Simulation summary

Compound; System; Theory; Remark; Result
Al solute at the CSL-matched Cu(111)‖W(110) interface; solute coverage 1 atom per 1.11 nm², 10:8 coincidence cell, 5.3° rotation, W strained -0.3% and -2.3%; RPBE; "the same calculation in r2SCAN missed its lab check; an idealized interface, with no sites tried inside the W; the conductor would break within itself first"; solute-induced change in the work of separation per solute atom in the Rice-Wang model, solute on the Cu side after fracture (negative = embrittling) 0.21 eV
the aqueous cleavage of the Si-N bond of SiF3-N(SiH3)2 (a cluster model of silicon nitride) by water; 2 further explicit waters, in pure water, associative path; r2SCAN-D4/SMD//B3LYP-D4; "this method missed its lab check; the change with temperature is unreliable; ωB97M-V's Si-N barriers are far below those from measured etch rates"; "log10 of the pseudo-first-order Eyring rate constant per bond in s⁻¹ at 80 °C in pure water 6.0; log10 of the pseudo-first-order Eyring rate constant per bond in s⁻¹ at 160 °C in pure water 5.6"
reaction AlH3(N(CH3)3)* → AlH3* + N(CH3)3* on Ir(111) precovered with 2.5 Me-amd per nm²; 1.61 nm² cell, Me-amd: N,N'-dimethylacetamidinate; RPBE//rev-vdW-DF2; "the barrier may be too high, as the path starts above the reactants' lowest state; the clean surface's cell may differ in width; the clean surface's value is doubtful"; ΔΔE_TS (covered − clean, each vs. gas phase) 2.29 eV
H_i defect in amorphous In-Ga-Mg oxide, cation ratio In:Ga:Mg = 1:1:1; EF = E_CBM, μ = ½E(H2); HSE06 (relaxed in HSE06); "a learned potential made the glass; not checked against measurements"; "standard deviation of the defect formation energy across sites (q = +1) 0.27 eV; RMS deviation of the formation energy from its site average (q = -1, q = -1 limited to hydride configurations) 0.26 eV"